Calculated properties

Crystal, Case, Method, Remark, ¹⁷O NMR quadrupolar coupling parameter C_Q [MHz], Quadrupole asymmetry parameter η
amorphous InGaZnO4 (a-InGaZnO4), "O atom (neighbours Ga at 1.80 Å (which has 4 O), Ga at 1.90 Å (5 O), Zn at 1.93 Å (4 O); 3.62 Å from the defect) at an O vacancy holding one H (charge -1; as H on metal; the missing O was bonded to 2 In, 1 Ga and 1 Zn; nearest metals In at 2.1 Å, Ga at 2.1 Å, Zn at 2.2 Å, In at 2.3 Å and Zn at 3.3 Å)", HSE06 on r2SCAN geometries, "such values missed their lab check; a learned potential made the glass; it may ionize in a larger cell; metals trap two of the electrons, and in HSE06 such forms are almost never as stable as charge +1", 5.41, 0.36